Simulation summary

1. the aqueous reaction H2O + Hf(OH)3(OHfF3) → HfF3(OH) + Hf(OH)4, undissociated molecules at 1 mol/L in pure water, no explicit solvent: ωB97M-V/SMD//B3LYP-D4 (remark: checked against only a few measurements) Gibbs energy of reaction at 25 °C 10.1 kJ/mol, electronic energy of reaction 38.2 kJ/mol
2. solution-phase reaction H2O2 + SiF(OH)2(NHSiH3) → SiH3(NH2) + SiF(OH)2(OOH) (solvent: water), undissociated molecules at 1 mol/L in pure water, no explicit solvent: DLPNO-CCSD(T)/CBS//B3LYP-D4 plus ωB97M-V/SMD solvation (remark: checked against only a few measurements) Gibbs energy of reaction at 25 °C -5.8 kJ/mol
3. aqueous reaction NH2OH + H16O2Si10 (SMILES O[Si]1(O)[SiH]2[SiH2][SiH]3[SiH2][SiH]([SiH2]2)[SiH2][SiH]1[SiH2]3) → H19NO3Si10 (SMILES NO[Si](O)(O)[SiH]1[SiH2][SiH]2[SiH2][SiH2][SiH2][SiH]([SiH2]2)[SiH2]1), undissociated molecules at 1 mol/L in pure water, no explicit solvent: ωB97M-V/SMD//B3LYP-D4 (remark: checked against only a few measurements) Gibbs energy of reaction at 25 °C -67.9 kJ/mol, electronic energy of reaction -108.5 kJ/mol
4. solution-phase reaction H2O + Si(OH)2(OSiH3)(CH2CH2CF3) → SiH3(OH) + Si(OH)3(CH2CH2CF3) (solvent: water), undissociated molecules at 1 mol/L in pure water, no explicit solvent: DLPNO-CCSD(T)/CBS//B3LYP-D4 plus ωB97M-V/SMD solvation (remark: checked against only a few measurements) Gibbs energy of reaction at 25 °C 9.7 kJ/mol
5. reaction HCl + In(NH2)2(NH3)(NHIn(NH2)2(NH3)) → InCl(NH2)2(NH3) + In(NH2)3(NH3) in aqueous solution, undissociated molecules at 1 mol/L in pure water, no explicit solvent: ωB97M-V/C-PCM//B3LYP-D4 (remark: checked against only a few measurements) Gibbs energy of reaction at 25 °C -122.5 kJ/mol
6. solution-phase reaction HF + Ge(OH)(OGeOH) → GeF(OH) + Ge(OH)2 (solvent: water), undissociated molecules at 1 mol/L in pure water, no explicit solvent: DLPNO-CCSD(T)/CBS//B3LYP-D4 plus ωB97M-V/SMD solvation (remark: checked against only a few measurements; the continuum hydrates HF too weakly) Gibbs energy of reaction at 25 °C -31.9 kJ/mol
7. aqueous reaction H2O + H16GeO2Si9 (SMILES O[Si]1(O)[SiH]2[SiH2][SiH]3[SiH2][SiH]([SiH2]2)[SiH2][GeH]1[SiH2]3) → H18GeO3Si9 (SMILES O[Si](O)(O)[SiH]1[SiH2][SiH]2[SiH2][GeH2][SiH2][SiH]([SiH2]2)[SiH2]1), undissociated molecules at 1 mol/L in pure water, no explicit solvent: r2SCAN-D4/SMD//B3LYP-D4 (remark: checked against only a few measurements) Gibbs energy of reaction at 25 °C -57.5 kJ/mol
8. the aqueous reaction H3PO4 + GeH(OH)(SiH3)2 → H2O + P(O)(OH)2(OGeH(SiH3)2), undissociated molecules at 1 mol/L in pure water, no explicit solvent: DLPNO-CCSD(T)/CBS//B3LYP-D4 plus ωB97M-V/SMD solvation (remark: checked against only a few measurements) Gibbs energy of reaction at 25 °C -16.5 kJ/mol